First-principles data

At the PW6B95-D3(BJ)//ωB97X-D3(BJ) level, the gas-phase abstraction pathway from RhH(CO)$_4$ + CH$_3$ to Rh(CO)$_4$ + CH$_4$ (remark: the same calculation in ωB97M-V missed its lab check on activation energies) shows a doublet TS enthalpy relative to isolated reactants (T = 298 K) of -3.4 kJ/mol.
At the ωB97M-V//PBE0-D3(BJ) level, the gas-phase reaction SiMe4 + H2O → SiMe3(OH) + CH4 (remark: not checked against measurements; the barrier from the reactants' complex may be much higher) shows an enthalpy of activation at 298 K (one step, relative to separated reactants) of 196.9 kJ/mol, a ΔG^‡ at 298 K, 1 bar for one step, referenced to isolated reactants of 238 kJ/mol, a ΔG^‡ at 500 K, 1 bar for one step, referenced to isolated reactants of 266 kJ/mol and a ΔG^‡ at 700 K, 1 bar for one step, referenced to isolated reactants of 295 kJ/mol.
According to PBE0-D3(BJ)//ωB97X-D3(BJ), the gas-phase reaction CoCp(CO) + HOSiH2OSiH2OH → CoH(OSiH2OSiH2OH)Cp(CO) (second reactant: a molecular model of a pair of neighbouring silanols; surface modeled: silica) (remark: not checked against measurements; a proton relay through the neighboring OH wasn't searched, and can be far lower) has an activation enthalpy at 298 K relative to the separated reactants on the triplet surface of 111.1 kJ/mol.
At the ωB97M-V//ωB97X-D3(BJ) level, the gas-phase reaction HfI4 + Si(OH)3(Si(OH)3) → Hf(Si(OH)3)I3 + SiI(OH)3 (second reactant: a molecular model of an oxygen vacancy, which is an Si-Si bond; surface modeled: silica) (remark: not checked against measurements; the saddle lies below the separated products; another of the model's groups binds in the highest saddle, which may lie too low) shows an activation enthalpy at 298 K relative to the separated reactants on the singlet surface of 43.7 kJ/mol.
At the CCSD(T)//PBE0-D3(BJ) level, the gas-phase reaction In(NMe2)3 + NH3 → In(NH2)(NMe2)2 + HNMe2 (remark: not checked against measurements; the saddle lies below the separated products; the reactants first form a complex; the barrier from the reactants' complex may be much higher) shows an enthalpy of activation at 298 K (one step, relative to separated reactants) of -19.8 kJ/mol.
According to ωB97M(2)//PBE0-D3(BJ), the gas-phase reaction WCp2H2 + H2O → WCp2H(OH) + H2 (remark: not checked against measurements; the barrier from the reactants' complex may be much higher) has an enthalpy of activation at 298 K (one step, relative to separated reactants) of 212.7 kJ/mol.
According to CCSD(T)//PBE0-D3(BJ), the gas-phase reaction SiF3(NEt2) → SiF3(NHEt) + C2H4 (remark: not checked against measurements) has a ΔH‡ (298 K), one step of 311.1 kJ/mol.
At the r²SCAN-D4//ωB97X-D3(BJ) level, the gas-phase protolysis Mo(CH2CHCH2)Cp(CO)2 + CH3OH → Mo(CH2CHCH2)(CH3O)(CO)2 + CpH (remark: the same calculation in ωB97M-V missed its lab check on activation energies; the saddle lies below the separated products; part of the path wasn't followed, so the barrier may be higher) shows an activation enthalpy at 298 K relative to the separated reactants on the singlet surface of 113.8 kJ/mol.
According to ωB97M-V//PBE0-D3(BJ), the gas-phase reaction As(OtBu)3 → As(OH)(OtBu)2 + Me2C=CH2 (remark: not checked against measurements) has a ΔH‡ (298 K), one step of 218.7 kJ/mol, a one-step activation free energy at 298 K and 1 bar of 213 kJ/mol, a one-step activation free energy at 500 K and 1 bar of 210 kJ/mol and a one-step activation free energy at 700 K and 1 bar of 207 kJ/mol.
According to CCSD(T)//ωB97X-D3(BJ), the ligand-exchange pathway from BCl$_3$ + Zn(C$_2$H$_5$)$_2$ to BCl$_2$CH$_2$CH$_3$ + Zn(C$_2$H$_5$)Cl in the gas phase (remark: not checked against measurements; its basis overbinds saddles with such heavy atoms, so the barrier is probably too low) has an activation enthalpy at 298 K relative to the separated reactants on the singlet surface of 12.6 kJ/mol.
At the CCSD(T)//PBE0-D3(BJ) level, the gas-phase reaction SiMe3(OEt) + NH3 → SiMe3(NH2) + EtOH (remark: not checked against measurements; the barrier from the reactants' complex may be much higher) shows an enthalpy of activation at 298 K (one step, relative to separated reactants) of 148.3 kJ/mol.
According to PBE0-D3(BJ)//ωB97X-D3(BJ), the protonolysis reaction NbF$_5$(g) + HCOOH(g) → Nb(HCOO)F$_4$(g) + HF(g) (remark: the same calculation in ωB97M-V missed its lab check on activation energies; the saddle lies below the separated products) has an activation enthalpy at 298 K relative to the separated reactants on the singlet surface of 2.7 kJ/mol.
According to ωB97M-V//PBE0-D3(BJ), the gas-phase reaction Mo(OiPr)6 + NH3 → Mo(NH2)(OiPr)5 + iPrOH (remark: not checked against measurements; the barrier from the reactants' complex may be much higher) has an enthalpy of activation at 298 K (one step, relative to separated reactants) of 90.9 kJ/mol, a ΔG^‡ at 298 K, 1 bar for one step, referenced to isolated reactants of 147 kJ/mol, a ΔG^‡ at 500 K, 1 bar for one step, referenced to isolated reactants of 184 kJ/mol and a ΔG^‡ at 700 K, 1 bar for one step, referenced to isolated reactants of 219 kJ/mol.
According to PBE0-D3(BJ), the gas-phase reaction Ti(NiPr2)4 → TiH(NiPr2)3 + iPrN=CMe2 (remark: not checked against measurements) has a ΔH‡ (298 K), one step of 192.2 kJ/mol and a one-step entropy change on activation at 298 K and 1 bar of 12 J/(mol K).
According to ωB97M(2)//PBE0-D3(BJ), the gas-phase reaction Nb(OtBu)5 + NH3 → Nb(NH2)(OtBu)4 + tBuOH (remark: not checked against measurements; the saddle lies below the separated products; the barrier from the reactants' complex may be much higher) has an enthalpy of activation at 298 K (one step, relative to separated reactants) of 17.9 kJ/mol.
According to ωB97M-V//ωB97X-D3(BJ), the gas-phase conversion of AlCl₃ to Al(SiH₃)Cl₂ via silylation by SiH₄ with release of HCl (remark: not checked against measurements) has an activation enthalpy at 298 K relative to the separated reactants on the singlet surface of 165.4 kJ/mol.
According to PBE0-D3(BJ), the gas-phase reaction ZrCp2Me2 + NH3 → ZrCpMe2(NH2) + CpH (remark: not checked against measurements; the barrier from the reactants' complex may be much higher) has an enthalpy of activation at 298 K (one step, relative to separated reactants) of 140.4 kJ/mol and an activation entropy at 298 K and 1 bar for a single step, relative to separated reactants of -139 J/(mol K).
According to PBE0-D3(BJ), the gas-phase reaction ZnH2 + H2O → ZnH(OH) + H2 (remark: not checked against measurements; the barrier from the reactants' complex may be much higher) has an enthalpy of activation at 298 K (one step, relative to separated reactants) of 60.9 kJ/mol and an activation entropy at 298 K and 1 bar for a single step, relative to separated reactants of -114 J/(mol K).
According to PBE0-D3(BJ), the gas-phase reaction Ti(NHMe)(OMe)3 → TiH(OMe)3 + HN=CH2 (remark: not checked against measurements; the saddle lies below the separated products) has a ΔH‡ (298 K), one step of 195.2 kJ/mol and a one-step entropy change on activation at 298 K and 1 bar of -37 J/(mol K).
At the ωB97M-V//ωB97X-D3(BJ) level, the gas-phase reaction Al(CH3CH(CH3)O)(CH3)2 + SiH3OSiOSiH3 → Al(Si(CH3)(OSiH3)2)(CH3CH(CH3)O)(CH3) (second reactant: a molecular model of a twofold Si, which is a silylene; surface modeled: silica) (remark: not checked against measurements) shows an activation enthalpy at 298 K relative to the separated reactants on the singlet surface of -23.3 kJ/mol.
According to r²SCAN-D4//ωB97X-D3(BJ), the gas-phase reaction of WF$_6$ with (CH$_3$)$_3$CNH$_2$ to form W((CH$_3$)$_3$CNH)F$_5$ by proton transfer and HF elimination (remark: the same calculation in ωB97M-V missed its lab check on activation energies) has an activation enthalpy at 298 K relative to the separated reactants on the singlet surface of 83.3 kJ/mol.
According to r²SCAN-D4//ωB97X-D3(BJ), the gas-phase reaction HfI4 + SiH3NHSiH3 → Hf(N(SiH3)2)I3 + HI (second reactant: a molecular model of an imide bridge; surface modeled: silicon nitride) (remark: not checked against measurements; another of the model's groups binds in the highest saddle, which may lie too low) has an activation enthalpy at 298 K relative to the separated reactants on the singlet surface of 61.9 kJ/mol.
At the ωB97M-V//ωB97X-D3(BJ) level, the gas-phase reaction RuO4 + Si(OH)2(OSiH3)2 → RuO3(OSi(OH)(OSiH3)2)(OH) (second reactant: a molecular model of a geminal silanol; surface modeled: silica) (remark: not checked against measurements) shows an activation enthalpy at 298 K relative to the separated reactants on the singlet surface of 118.4 kJ/mol.
At the RPBE//PBE0-D3(BJ) level, the gas-phase reaction Al(CH2CHCH2)Cl2 → AlHCl2 + CH2CCH2 (remark: the same calculation in ωB97M-V missed its lab check on main-group barriers; a bond opens before this saddle, over an unknown barrier) shows an enthalpy of activation at 298 K for a single step of 166.3 kJ/mol.